Computed values

WPd₃Cu₂ in P4/mmm, no. 123 by DFT-r2SCAN => N(E) within ~0.4 eV of E_F 0.589 states/eV per atom